DFT results

crystal; space group; system; functional; remark; computed smallest direct gap [eV]
HgZn2Te3; P3m1; sheared by +2.4% between the [1-100] and [11-20] axes; LDA; doubtful: the gap is so narrow that the bands may be crossed or inverted; 0.045